DFT results

AlH6Nd in No. 166 by HSEsol (remark: not the ground state) => net magnetic moment μ 0.38 μB/atom
Co4Nb8Sb3Sn in No. 8, (100) plane strained biaxially by -3.6%, remaining dimensions unchanged by r2SCAN+SOC => DOS within ~0.4 eV of EF 0.810 states/eV per atom
BiCuSn in No. 166, 3 GPa by r2SCAN+SOC (remark: doubtful) => DOS within ~0.2 eV of EF 0.415 states/eV per atom
ordered CdSnSe1.5Te0.5 in No. 38 by HSE06 (remark: doubtful: it includes the strain energy of another functional's geometry) => formation energy per atom -0.33 eV/atom